Calculated properties

r²SCAN with HSE06 band edges gives YAu/c-BN(110) (remark: this method failed its lab check) an electron barrier of 2.63 eV and a hole barrier of 3.16 eV. r2SCAN predicts that (010)-oriented NiGe contact on (001)-oriented germanium, with gallium substituted for germanium at the interface (1.55 x 10^14 cm^-2) (remark: the Fermi level reaches a band edge; an idealized interface; this method failed its lab check) has an electron barrier of 0.36 eV and a hole barrier of 0.00 eV.